Calculated properties

Calculations on the ZIF built from Cd nodes and linkers having Cl in positions 2, 4 and 5 with PBE-D4 yield an elastic stiffness under uniform volumetric strain of 3.69 GPa, a static relative permittivity of 2.40 and a maximum diameter of a sphere that can be included of 9.54 Å.

With PBE-D3, we obtain for ZSM-22-type SiO$_{2}$ (TON) with 3 CF$_{2}$ linkages an elastic stiffness under uniform volumetric strain of 26.6 GPa, a static relative permittivity of 3.79 and a H$_{2}$O binding energy (BE) of 35.4 kJ/mol.

Calculations on ATO-structured SiGeO$_{4}$ (number of CF$_{2}$ bridges = 12) with PBE-D4 yield an elastic stiffness under uniform volumetric strain of 36.9 GPa, a static relative permittivity of 4.53 and a D$_{calc}$ of 2.80 g/cm³.

Calculations on Zn ZIF with F at position 2 and H at 4 and 5 with the DFT code (rVV10) yield an elastic stiffness under uniform volumetric strain of 5.92 GPa and a D$_{calc}$ of 0.958 g/cm³.